- 2H-AlN, complex formed by a substitutional B impurity at the Al site and a substitutional Y impurity at the Al site, spin-1/2 center with charge +1, near-Cs symmetry: HSE06 net spin on all the Al atoms 0.01 electrons, net spin on all the B atoms 0.00 electrons, net spin on all the N atoms 0.99 electrons, net spin on all the Y atoms 0.00 electrons
- hexagonal La2O3, complex formed by a substitutional Al impurity at the La site and a substitutional Y impurity at the La site, q = +1, S = 1/2, approximately C1 symmetry: r2SCAN on HSE06 geometries (remark: a lower, rearranged state exists) net spin on all the Al atoms 0.00 electrons, net spin on all the La atoms -0.01 electrons, net spin on all the O atoms 1.02 electrons, net spin on all the Y atoms -0.01 electrons
- theta-Al2O3, complex formed by a substitutional Si impurity at the Al site and a substitutional Si impurity at the Al site, q = +1, S = 1/2, at the Al site with 4 O neighbors (avg. 1.77 Å) and the Al site with 4 O neighbors (avg. 1.77 Å), approximately Cs symmetry: PBEsol on HSE06 geometries (remark: this charge is never the stable one) net spin on all the Al atoms 0.07 electrons, net spin on all the O atoms 0.43 electrons, net spin on all the Si atoms 0.50 electrons
- α-quartz SiO2 (P3221), Al on Si's site next to Sn on Si's site, charge +1, spin 1, about C1 symmetry: HSE06 (remark: HSE06, which gave the structure, may spread the hole too far) net spin on all the Al atoms -0.02 electrons, net spin on all the O atoms 2.04 electrons, net spin on all the Si atoms -0.02 electrons, net spin on all the Sn atoms -0.01 electrons
- C (Fd-3m), Al on C's site next to interstitial C, charge 0, spin 1/2, about C1 symmetry: PBEsol on HSE06 geometries net spin on all the Al atoms 0.00 electrons, net spin on all the C atoms 1.00 electrons